Calculated properties

r²SCAN run on Y2W4Al3C3 i-MAX phase finished: ρλ figure of merit along the worst transport axis = 31.8 ×10⁻¹⁶ Ω m²
r²SCAN run on CaAlSi in I41md finished: ρλ figure of merit along the worst transport axis = 22.8 ×10⁻¹⁶ Ω m²